DFT results

[PBE0-D3(BJ)] gaseous VO(NH2)3: dipole moment = 2.68 D, HOMO energy = -6.86 eV, calculated HOMO-LUMO gap = 5.43 eV, zero-point energy = 209.0 kJ/mol, standard entropy at 298 K = 352 J/(mol K), harmonic wavenumber of the strongest infrared band = 756 cm-1
[ωB97X-D3(BJ)] gaseous CH3C(O)OSiH2OSiH2OSiH2OSiH2OH: dipole moment = 3.58 D
[ωB97M-V without VV10//ωB97X-D3(BJ)] gaseous RhF3, name: rhodium trifluoride: dipole moment = 2.44 D
[scalar-relativistic r2SCAN] Mn–Os pair (neutral atoms, isolated), lowest state found, a positive value means Os is the positive end of the dipole: dipole moment (1.3 Å apart) = -0.13 D, dipole moment (1.4 Å apart) = -0.09 D, dipole moment (1.5 Å apart) = -0.10 D, dipole moment (1.6 Å apart) = -0.23 D, dipole moment (1.8 Å apart) = -0.99 D, dipole moment (2 Å apart) = -1.08 D
[PBE0-D3(BJ)] gaseous CH2CCHCCH: dipole moment = 0.78 D, HOMO energy = -7.06 eV, calculated HOMO-LUMO gap = 6.25 eV, zero-point energy = 171.8 kJ/mol, standard entropy at 298 K = 301 J/(mol K)
[ωB97X-D3(BJ)] gaseous Ir(cyclo[C(CH2)CHCHCHCH])(cod), cod: 1,5-cyclooctadiene: dipole moment = 0.55 D
[ωB97X-D3(BJ)] gaseous EtCpH, EtCpH: 1-ethylcyclopentadiene: dipole moment = 0.76 D
[ωB97M-V without VV10//ωB97X-D3(BJ)] gaseous Zr(OMe)4(OH2), name: aquatetramethoxozirconium: dipole moment = 0.99 D
[scalar-relativistic r2SCAN] K–Y pair (neutral atoms, isolated), lowest state found, a positive value means Y is the positive end of the dipole: dipole moment (1.2 Å apart) = -0.23 D, dipole moment (1.3 Å apart) = 0.20 D, dipole moment (1.4 Å apart) = -0.19 D, dipole moment (1.5 Å apart) = -0.55 D, dipole moment (1.6 Å apart) = -1.04 D, dipole moment (1.8 Å apart) = -2.56 D
[scalar-relativistic r2SCAN] K–Pt pair (neutral atoms, isolated), lowest state found, a positive value means Pt is the positive end of the dipole: dipole moment (0.7 Å apart) = -1.66 D, dipole moment (0.8 Å apart) = -0.80 D, dipole moment (0.9 Å apart) = -0.59 D, dipole moment (1 Å apart) = -0.90 D, dipole moment (1.1 Å apart) = -1.47 D, dipole moment (1.2 Å apart) = -2.16 D
[ωB97X-D3(BJ)] gaseous MoO(N(CH3)2)F3: dipole moment = 6.05 D
[PBE0-D3(BJ)] gaseous IrCp(vtms)(CO), vtms: vinyltrimethylsilane: dipole moment = 2.67 D, HOMO energy = -5.99 eV, calculated HOMO-LUMO gap = 5.63 eV, zero-point energy = 655.0 kJ/mol, standard entropy at 298 K = 555 J/(mol K), harmonic wavenumber of the strongest infrared band = 2080 cm-1